{"compound": "BaLa2Ru6Sb6", "space_group": "Fmmm", "method": "r²SCAN", "formation energy [eV per atom]": -0.56}
{"compound": "triclinic InGa₆Sb₇", "space_group": "No. 1", "method": "SCAN", "calculated gap between filled and empty levels [eV]": 0.000}
{"compound": "IrB", "space_group": "Cmcm", "system": "(100) surface, 8.1 Å film", "method": "TASK", "calculated band gap [eV]": 0.00}
{"compound": "RuCo5Ni4", "space_group": "Pm", "method": "HSE06", "remark": "doubtful: it includes the strain energy of another functional's geometry", "formation energy [eV per atom]": -0.06}
{"compound": "trigonal ordered In₀.₅Ga₀.₅P", "space_group": "No. 156", "system": "neutral indium monovacancy (VIn), 36-atom cell", "method": "PBE0", "remark": "doubtful", "calculated widest gap near the Fermi level [eV]": 0.833, "net spin moment of the cell [μB]": 1, "experiment": "undoped In0.5Ga0.5P (alloy, F-43m): band gap = 1.9 eV (298 K, direct, random alloy (disordered Ga/In))"}
{"compound": "orthorhombic CaAs₂ (001) surface", "space_group": "No. 62", "system": "10.4 Å film", "method": "PBEsol", "work function [eV]": 3.48}
{"compound": "monoclinic CuSnSbSe₃", "space_group": "No. 11", "method": "PBEsol+U", "mean electron effective mass [electron masses]": 0.20}
{"compound": "SrAuZnSi2", "space_group": "I-4m2", "system": "neutral Sr vacancy, 25-atom cell", "method": "MS0", "density of states within about 0.4 eV of the Fermi level [states/eV per atom]": 0.273}
{"compound": "monoclinic RaCoN₃ (010) surface", "space_group": "No. 12", "system": "4.5 Å film", "method": "PBEsol", "calculated smallest direct gap [eV]": 0.234}
{"compound": "tetragonal Zr₈NbMoGa₆", "space_group": "No. 121", "method": "HSE06", "calculated band gap [eV]": 0.00}
{"compound": "CdI2-type SiS₂", "method": "PET-OMat-S+D3(BJ) (machine-learned potential)", "bulk modulus [GPa]": 51}
{"compound": "orthorhombic TaIrCu₂Ni₂", "space_group": "No. 44", "method": "LAK", "density of states within about 0.4 eV of the Fermi level [states/eV per atom]": 0.694}